Be3 Mg1 Se1 Te3 (R3m, rhombohedral) by GGA-PBEsol -> ΔEf -0.5 eV/atom
Ge1 Pd4 Si1 (Imma, orthorhombic) by PET-OMat-S (machine-learned potential) -> ΔEf -0.5 eV/atom
Ge1 Mo1 Ti1 (Pmmn, orthorhombic) by HSE (remark: doubtful: it includes the strain energy of another functional's geometry) -> ΔEf -0.5 eV/atom
Ge1 Mg2 P4 Si1 (I-4, tetragonal) by GGA-PBEsol -> ΔEf -0.4 eV/atom
Sr2CaZn (P4mm) by r²SCAN -> ΔEf -0.1 eV/atom
Cd2 Mg1 Te6 Zn3 (P1, triclinic) by PBEsol+D3 -> ΔEf -0.3 eV/atom
Hf1 Hg1 S2 (R-3m, rhombohedral) by GGA-PBEsol -> ΔEf -1.2 eV/atom
Hf3TiCN3 (Amm2) by GGA-PBEsol -> ΔEf -1.7 eV/atom
Ag1 Cu3 Hg2 (P-3m1, trigonal) by r²SCAN+SOC -> ΔEf 0.1 eV/atom
Ga6 La1 Zn1 (P4/mmm, tetragonal) by r²SCAN+SOC -> ΔEf -0.4 eV/atom
As1 Ni1 Te1 (Pmn2_1, orthorhombic) by DFT-LDA -> ΔEf -0.3 eV/atom
Ir1 Mo1 Pt1 W1 (Pmmm, orthorhombic) by r²SCAN -> ΔEf -0.3 eV/atom
Ba1 H8 Pd1 Pt1 Sr1 (Cm, monoclinic) by MS1 -> ΔEf -0.5 eV/atom
MgCu2SiS4 (I-42m) by r²SCAN+D3(BJ) -> ΔEf -0.9 eV/atom
Ge3Pb3C2 (R3m) by MACE-MPA-0 (machine-learned potential) -> ΔEf 0.6 eV/atom
Sn3Ge5 (Pmm2) by SevenNet-l3i5 (machine-learned potential) -> ΔEf 0.0 eV/atom
Al1 I8 In1 Y2 (P-1, triclinic) by optB86b-vdW (remark: doubtful: it includes the strain energy of another functional's geometry) -> ΔEf -1.3 eV/atom
Hf2 Pt1 S4 Te2 (Cm, monoclinic) by rVV10 -> ΔEf -1.0 eV/atom
La5 O12 Ta2 (C2/m, monoclinic) by HSE -> ΔEf -3.4 eV/atom
Ba2 La1 Nb1 O6 (R-3, rhombohedral) by DFT-LDA (remark: doubtful: it includes the strain energy of another functional's geometry) -> ΔEf -3.4 eV/atom
Br4 Cu2 K1 Tl1 (I222, orthorhombic) by SCAN (remark: doubtful: it includes the strain energy of another functional's geometry) -> ΔEf -1.0 eV/atom
Sn4SiGe3 (Cm) by SCAN (remark: doubtful: it includes the strain energy of another functional's geometry) -> ΔEf 0.1 eV/atom
CaNiGe (P4/nmm) by WC -> ΔEf -0.6 eV/atom
Au1 B4 Ba2 Ir2 Rh1 (C222, orthorhombic) by r²SCAN+rVV10 -> ΔEf -0.4 eV/atom
AgAlS2 (P3m1) by r²SCAN -> ΔEf -0.8 eV/atom
Hg1 Pb2 S2 Se1 (P-3m1, trigonal) by HSE -> ΔEf -0.4 eV/atom
Nb3 Ru4 Ta1 (Imm2, orthorhombic) by RPA@r²SCAN -> ΔEf -0.3 eV/atom
B2 Co3 In2 (Cmmm, orthorhombic) by HSE -> ΔEf 0.0 eV/atom
Hf2CSb (P63/mmc) by r²SCAN -> ΔEf -0.9 eV/atom
Cu2 Ir3 La1 (P6/mmm, hexagonal) by optB88-vdW (remark: doubtful: it includes the strain energy of another functional's geometry) -> ΔEf -0.3 eV/atom
CaYIr2 (P4/mmm) by RPA@r²SCAN -> ΔEf -0.4 eV/atom
Zr3NbO8 (P-43m) by r²SCAN -> ΔEf -3.4 eV/atom